When gaseous ZrCl2(OMe)2 (name: dichlorodimethoxozirconium) is calculated with r2SCAN-D4//ωB97X-D3(BJ) (remark: not checked against measurements), the vertical IE is 9.83 eV, the IE_ad is 9.68 eV, the adiabatic electron affinity (EA_a) is 0.49 eV and the VDE of the anion is 1.65 eV.
When a suspended (110)-oriented film, 0.68 nm in thickness, of cubic iridium in Fm$\bar{3}$m (5 atomic layers thick, top surface covered by an ordered hydrogen overlayer at 9.5 atoms nm⁻², T = 300 K, current ∥ [001]) is calculated with RPBE on rescaled r2SCAN geometries (remark: not checked against measurements; functionals differ widely on its moments), the ballistic electrical conductance per unit width with a rigid -0.2 eV shift of the Fermi level is 9.02 G₀/nm, the ballistic electrical conductance per unit width with a rigid -0.1 eV shift of the Fermi level is 10.1 G₀/nm, the ballistic electrical conductance per unit width with a rigid +0.1 eV shift of the Fermi level is 9.47 G₀/nm and the ballistic electrical conductance per unit width with a rigid +0.2 eV shift of the Fermi level is 9.82 G₀/nm.
We ran optB88-vdW//rev-vdW-DF2 on the surface reaction cyclo[C(CHC)CHCCHCHCH](ads) → cyclo[C(CHC)CCCHCHCH](ads) + H(ads) on Ru(10$\bar{1}$1) (remark: not checked against measurements) and found that its reaction energy E$_{rxn}$, non-interacting separate adsorbates is -0.15 eV.
We ran r2SCAN on r2SCAN+rVV10 geometries on a Si atom (in Cl2HOSi; bonded to O and 2 Cl, and to O of the surface) of the adsorbed product of the step O-SiCl3* + H2O → O-SiCl2(OH)* + HCl (earlier: SiCl4 binds at O-H and loses Cl as HCl) on α-cristobalite SiO2(101) with 4.9 single silanols per nm² (coverage 0.61 per nm²) (remark: the product may have lower forms) and found that its ground-state partial charge on Si from Bader analysis is 3.09 e, its Bader charge of Si with the core hole (hole charge included) is 2.96 e and its screening electrons gained by the adsorbate with the core hole (Bader count, which overstates charge transfer) is 0.23.
We ran ωB97X-D3(BJ) on gaseous CuCp(CO)⁺ (doublet, cation of: carbonyl(cyclopentadienyl)copper) and found that its zero-point energy E$_{ZP}$ is 2.409 eV.
We ran r2SCAN+rVV10 on acetylacetone (enol) adsorbed on Mo(110), with half a layer of O in threefold hollows (2×1) (coverage 0.89 per nm², reacted: split into C5H7O2 (on Mo) and H (on Mo), 1 O-H bond opened) (remark: not checked against measurements; other products may be lower) and found that its ΔE$_{ads}$, reactive, from the gas phase (exothermic < 0) is -2.79 eV.
We ran optB88-vdW//rev-vdW-DF2 on the reaction 1/2 [RhCl(PF3)2]2(g) + 1/2 HCOOH(g) → Rh(s) + 2 PF3(g) + 1/2 CO2(g) + HCl(g) (remark: this method missed its lab check, putting depositions too far uphill) and found that its electronic energy change of the reaction, ΔE is 1.11 eV, its free energy change of the reaction at 200 °C, 1 bar of each gas is -0.92 eV, its free energy change of the reaction at 300 °C, 1 bar of each gas is -1.30 eV and its free energy change of the reaction at 400 °C, 1 bar of each gas is -1.66 eV.
When cleavage of the Rh(OH)–Cl bond in gas-phase RhCl(OH) is calculated with B2GP-PLYP-D3(BJ)//ωB97X-D3(BJ) (remark: not checked against measurements), the ΔE$_{diss}$(0 K) is 3.46 eV.